Simulation summary

DFT-r2SCAN run on the Si adatom on Si-terminated C11b MoSi2(101), ideal cut, lowest-energy termination (remark: not checked against measurements; this ideal face wouldn't be stable in equilibrium; may not be converged with the cell's size) finished: effective energy of formation at 300 °C with respect to the bulk stoichiometric crystal = -0.56 eV